| formula | symmetry | functional | result |
|---|---|---|---|
| Al₆NiCoRh₄ | C2/m, No. 12 | vdW-DF-cx | average DOS within approximately ±0.4 eV of the Fermi level 0.450 states/eV per atom |
| BiSnCu₂ | P3m1, No. 156 | PBEsol | average DOS within approximately ±0.4 eV of the Fermi level 0.370 states/eV per atom |
| PbCo₆Fe₅ | Immm, No. 71 | HSE06 | average DOS within approximately ±0.4 eV of the Fermi level 0.114 states/eV per atom; spin polarization around the Fermi energy 83.04 %; largest single-site spin moment (m_max) 3.325 Bohr magnetons |
| InAuNi₂ | Fm3̄m, No. 225 | LAK | average DOS within approximately ±0.4 eV of the Fermi level 0.590 states/eV per atom |